Calculated properties

Compound & Space group & System & Theory & Remark & Result \\
\hline
NbZr$_{3}$N$_{4}$ & Cmmm, no. 65 & +4.5% shear strain between [001] and [100] & PET-OMAD-S (machine-learned potential) & - & ΔE vs. the undeformed cell 16.05 meV per atom; σ$_{shear}$ 10.03 GPa \\
GaScAl$_{2}$O$_{6}$ & R3, no. 146 & -0.8% biaxial strain in the (11-20) plane & MACE-MPA-0 (machine-learned potential) & - & ΔE vs. the undeformed cell 1.368 meV per atom; mean biaxial stress (tension positive) -2.833 GPa \\
CdHgPCl & Pmm2 & -1.2% biaxial strain in the (010) plane & PBE & - & ΔE vs. the undeformed cell 1.857 meV per atom; mean biaxial stress (tension positive) -0.702 GPa \\
β-quartz silica & - & +1.5% uniaxial strain along [1-100] & PBEsol & - & ΔE vs. the undeformed cell 1.165 meV per atom; uniaxial normal stress (compression negative) 1.905 GPa \\
ordered In$_{0.75}$Ga$_{0.25}$P & P3m1, no. 156 & +2% uniaxial strain along [1-100], other dimensions held & GFN1-xTB (tight binding) & - & ΔE vs. the undeformed cell 3.269 meV per atom; uniaxial normal stress (compression negative) 2.041 GPa \\
SnSSe & C2/m, no. 12 & -1% uniaxial strain along [010] & PET-OMat-S+D3(BJ) (machine-learned potential) & - & ΔE vs. the undeformed cell 0.706 meV per atom; uniaxial normal stress (compression negative) -0.967 GPa \\
GeSSe & - & 2D form, +3% biaxial strain in its plane & PW91 & - & ΔE vs. the undeformed cell 18.64 meV per atom; mean in-plane 2D stress (positive = tensile) 2.568 N/m \\
ordered Sn$_{0.25}$Si$_{0.25}$Ge$_{0.5}$ & P3m1, no. 156 & +2.4% uniaxial strain along [11-20], other dimensions held & PET-MAD-S 1.6+D3(BJ) (machine-learned potential) & - & ΔE vs. the undeformed cell 4.454 meV per atom; uniaxial normal stress (compression negative) 2.364 GPa \\
BC$_{2}$N & Pmm2, no. 25 & -2.25% biaxial strain in the (100) plane, other dimensions held & PBE & - & ΔE vs. the undeformed cell 20.47 meV per atom; mean biaxial stress (tension positive) -25.19 GPa \\
Ga5As2Sb3 & R3m & +1% biaxial strain in the (0001) plane & PBEsol & - & ΔE vs. the undeformed cell 1.847 meV per atom; mean biaxial stress (tension positive) 1.206 GPa \\
Zn$_{2}$SnSiO$_{6}$ & R3, no. 146 & +2.4% biaxial strain in the (0001) plane, other dimensions held & MACE-MPA-0 (machine-learned potential) & - & ΔE vs. the undeformed cell 13.94 meV per atom; mean biaxial stress (tension positive) 8.308 GPa \\
GeC$_{3}$O$_{8}$ & C2, no. 5 & +3% uniaxial strain along [100] & CHGNet 0.3.0+D3(BJ) (machine-learned potential) & - & ΔE vs. the undeformed cell 2.277 meV per atom; uniaxial normal stress (compression negative) 2.915 GPa \\
GeBi$_{2}$Sb$_{2}$Te$_{7}$ & P3m1, no. 156 & +1.5% shear strain between [1-100] and [0001] & rev-vdW-DF2 & - & ΔE vs. the undeformed cell 0.735 meV per atom; σ$_{shear}$ 0.491 GPa \\
Ni$_{2}$In$_{3}$ & P$\bar{3}$m1, no. 164 & +1.5% biaxial strain in the (11-20) plane, other dimensions held & PBEsol & doubtful & ΔE vs. the undeformed cell 5.578 meV per atom \\
GeSiCSn & Pmn2$_{1}$, no. 31 & +2% uniaxial strain along [001], other dimensions held & LDA & - & ΔE vs. the undeformed cell 3.860 meV per atom; uniaxial normal stress (compression negative) 3.502 GPa \\
La$_{2}$ScAlO$_{6}$ & R$\bar{3}$, no. 148 & -0.5% uniaxial strain along [1-100] & PBE & - & ΔE vs. the undeformed cell -0.589 meV per atom; uniaxial normal stress (compression negative) -0.153 GPa \\